Calculated properties

| Formula | System | Method | θ_max(Cl–Ge–O) [deg] |
|---|---|---|---|
| gaseous GeCl3(OEt) | name: trichloro(ethoxy)germane | ωB97X-D3(BJ) | 111 |
| gaseous GeCl3(OSiMe3)⁻ | doublet, anion of: trichloro(trimethylsiloxy)germane | ωB97X-D3(BJ) | 102 |
| gaseous GeCl3(OH) | name: trichloro(hydroxy)germane | ωB97X-D3(BJ) | 111 |